Computed values

crystal  symmetry  method  plasma energy of the free electrons [eV]
Hf4N  #64  r2SCAN, from the optical spectrum  2.26
NbSiSb  #129  r2SCAN, from the optical spectrum  2.39
Rb3Au4  #63  r2SCAN, from the optical spectrum  3.16
W2B  I4/mcm  r2SCAN, from the optical spectrum  6.12